Simulation summary

| Compound | Symmetry | Case | Theory | Remark | Result |
|---|---|---|---|---|---|
| W | Im3̄m, #229 | Sn solute atom at the (110) surface, unreconstructed vicinal (5 4 1̄) surface, steps along [11̄1], terrace width 11.6 Å, one Sn per 8.2 Å of step length, Sn substituting for a surface-layer W atom in the middle of the terrace | GGA-PBEsol | converged only to about 0.04 eV | WF shift vs. the pristine surface -0.08 eV |
| one Pd adatom at the triangular-microfaceted B step of the Hf(0001) surface | - | - | transition-state theory on RPBE with PBEsol's prefactor | the same calculation in r2SCAN+rVV10 missed its lab check on barriers; the program warned about an electronic state | edge-diffusion jump rate per path along the base of the step at 25 °C 4.7e+09 s⁻¹; edge-diffusion jump rate per path along the base of the step at 100 °C 1.4e+10 s⁻¹; edge-diffusion jump rate per path along the base of the step at 250 °C 5e+10 s⁻¹ |